1. breakdown of CH2CCH already adsorbed on ruthenium (0001) into CH2C* and CH*: harmonic transition-state theory on RPBE//rev-vdW-DF2 lg(k_fwd/s⁻¹) at 200 °C 5.0, lg(k_fwd/s⁻¹) at 300 °C 6.3, lg(k_fwd/s⁻¹) at 400 °C 7.3, log10 of the reverse rate coefficient in s⁻¹ per surface site at 300 °C, for unit coverages of the reacting species 1.9
2. Si0.5Ge0.5(100)-(2×1), with one Cl on each dimer atom, etch step (*Si)SiCl3 + H(g) → *Si• + SiHCl3(g) (H• breaking the last Si-Si back bond; once the site has reacted with 2 Cl2), 1.22 nm² cell: HSE06-D3(BJ)//r2SCAN+rVV10 (remark: this method missed its lab check on barriers; includes the strain of a crowded layer; one random arrangement of the alloy; other bonds change too; semilocal DFT tends to lower or remove radicals' barriers; the saddle covers only part of the step) E_TS − E_products(ads) 4.03 eV